First-principles data

Cl diffusion along the coincidence interface of Cu(111) with two sheets of graphene (matched at 12:13 surface cells, rotated by 16.1°, graphene strained by -1.5% and -1.5%) was studied in RPBE+D4 (remark: the same calculation in r2SCAN missed its lab check; an idealized interface), where its Cl–V pair migration energy along [-101] (Cu sites) equals 0.73 eV, its Cl–V pair migration energy along [1-21] (Cu sites) equals 0.73 eV, its diffusion barrier of the Cl interstitial or interstitialcy along [-101] equals 0.20 eV and its diffusion barrier of the Cl interstitial or interstitialcy along [1-21] equals 0.20 eV.